Au6In2Pd (C2/m) was studied in SevenNet-l3i5 (machine-learned potential), where its lowest optical phonon at the zone centre (negative if imaginary) equals 31.78 cm⁻¹.